r²SCAN+D3(BJ) run on triclinic HgZn₂Se₃ [P1, triclinic] (remark: doubtful: the cell and its end members may not have kept one structure) finished: energy relative to the composition-weighted average of HgSe and ZnSe in their P3221 forms = 33.37 meV/atom